Calculated properties

compound	system	functional	remark	result
amorphous mixed oxide of indium, gallium and zinc in the atomic proportions 3:1:1	O atom (bonded to 1 In and 2 Zn; 3.03 Å from the defect) at interstitial H (charge -1; as a hydroxyl; nearest metals In at 2.6 Å, In at 2.6 Å, In at 3.2 Å, Ga at 3.3 Å and Zn at 3.7 Å)	HSE06 on r²SCAN geometries	such values missed their lab check; a learned potential made the glass; metals trap two of the electrons, and in HSE06 such forms are almost never as stable as charge +1	electric quadrupole coupling constant C_Q of the O-17 nucleus 4.89 MHz
amorphous mixed oxide of indium, gallium and zinc in the atomic proportions 4:2:3	O atom (bonded to 3 In and 1 Zn; 3.18 Å from the defect) at an O vacancy (charge 0; the missing O was bonded to 1 In and 2 Ga; nearest metals Ga at 1.5 Å, In at 1.7 Å, Ga at 2.9 Å, In at 3.0 Å and Zn at 3.2 Å)	LAK on r²SCAN geometries	such values missed their lab check; a learned potential made the glass	electric quadrupole coupling constant C_Q of the O-17 nucleus -2.34 MHz
amorphous InGaZnO4 of low density (5.24 g/cm³)	O atom (bonded to 2 Ga and 2 Zn at 1.85 to 2.23 Å), defect-free, quenched sample 7	LAK on r²SCAN geometries	such values missed their lab check; a learned potential made the glass	electric quadrupole coupling constant C_Q of the O-17 nucleus 2.86 MHz
In2O3 (amorphous)	O atom (bonded to 3 In; 2.67 Å from the defect) at interstitial H (charge -1; as H on metal; nearest metals In at 1.8 Å, In at 2.2 Å, In at 2.8 Å, In at 3.4 Å and In at 3.5 Å)	HSE06 on r²SCAN geometries	such values missed their lab check; a learned potential made the glass; usually not the lowest form at this charge	electric quadrupole coupling constant C_Q of the O-17 nucleus 5.61 MHz
amorphous mixed oxide of indium, gallium and zinc in the atomic proportions 5:1:3	O atom (bonded to 2 In and 2 Zn; 3.40 Å from the defect) at an O vacancy (charge 0; the missing O was bonded to 3 In and 1 Zn; nearest metals In at 1.7 Å, In at 1.8 Å, In at 2.7 Å, Zn at 2.7 Å and In at 3.6 Å)	LAK on r²SCAN geometries	such values missed their lab check; a learned potential made the glass	electric quadrupole coupling constant C_Q of the O-17 nucleus -1.83 MHz
a-InZnO (In:Zn = 1:2)	O atom (bonded to 1 In and 3 Zn; 2.73 Å from the defect) at interstitial H (charge -1; as H on metal; nearest metals Zn at 1.6 Å, In at 2.3 Å, In at 2.5 Å, Zn at 2.8 Å and In at 3.1 Å)	r2SCAN	such values missed their lab check; a learned potential made the glass; the structure isn't a minimum in HSE06; usually not the lowest form at this charge; includes a lasting rearrangement of the glass; the sign means little, as η is near 1	electric quadrupole coupling constant C_Q of the O-17 nucleus 1.93 MHz; asymmetry parameter η of the electric field gradient tensor 0.93
a-GaZnO (Ga:Zn = 1:1)	O atom (bonded to 2 Ga and 1 Zn; 2.66 Å from the defect) at an O vacancy holding two H (charge +2; as one H on metal and a hydroxyl; the missing O was bonded to 2 Ga and 2 Zn; nearest metals Ga at 1.8 Å, Zn at 2.6 Å, Zn at 2.9 Å, Ga at 3.0 Å and Zn at 3.1 Å)	r2SCAN	such values missed their lab check; a learned potential made the glass	electric quadrupole coupling constant C_Q of the O-17 nucleus 6.16 MHz; asymmetry parameter η of the electric field gradient tensor 0.51
amorphous In-Ga-Zn oxide (In:Ga:Zn = 3:1:2)	O atom (bonded to 2 In and 1 Ga at 1.86 to 2.13 Å), defect-free, quenched sample 5	HSE06 on r²SCAN geometries	such values missed their lab check; a learned potential made the glass	electric quadrupole coupling constant C_Q of the O-17 nucleus 4.92 MHz
amorphous mixed oxide of indium, gallium and zinc in the atomic proportions 1:3:2	O atom (bonded to 3 Ga; 2.72 Å from the defect) at an O vacancy holding two H (charge 0; as two H on metals; the missing O was bonded to 2 Ga and 1 Zn; nearest metals Ga at 1.7 Å, Zn at 2.0 Å, Ga at 2.0 Å, Ga at 3.1 Å and In at 3.4 Å)	LAK on r²SCAN geometries	such values missed their lab check; a learned potential made the glass	electric quadrupole coupling constant C_Q of the O-17 nucleus 5.19 MHz
amorphous mixed oxide of indium, gallium and zinc in the atomic proportions 2:1:1	O atom (bonded to 2 In and 1 Ga; 2.94 Å from the defect) at an O vacancy holding two H (charge 0; as two H on metals; the missing O was bonded to 4 In; nearest metals In at 1.9 Å, In at 2.4 Å, In at 2.6 Å, In at 3.5 Å and In at 3.6 Å)	LAK on r²SCAN geometries	such values missed their lab check; a learned potential made the glass; includes a lasting rearrangement of the glass	electric quadrupole coupling constant C_Q of the O-17 nucleus 5.40 MHz
amorphous mixed oxide of indium, gallium and zinc in the atomic proportions 10:1:1	O atom (bonded to 3 In and 1 Zn; 2.55 Å from the defect) at interstitial H (charge -1; as H on metal; nearest metals In at 1.9 Å, In at 1.9 Å, In at 2.4 Å, Zn at 2.7 Å and In at 3.0 Å)	LAK on r²SCAN geometries	such values missed their lab check; a learned potential made the glass; usually not the lowest form at this charge	electric quadrupole coupling constant C_Q of the O-17 nucleus 2.11 MHz
amorphous In-Ga-Zn oxide (In:Ga:Zn = 3:2:1)	O atom (bonded to 3 In and 1 Zn at 2.07 to 2.44 Å), defect-free, quenched sample 2	r²SCAN with semicore states	such values missed their lab check; a learned potential made the glass	electric quadrupole coupling constant C_Q of the O-17 nucleus 2.92 MHz